* NbMo (Cmmm, no. 65), (010) facet, 18.2 Å film: GGA-PBEsol theoretical band-gap energy 0.00 eV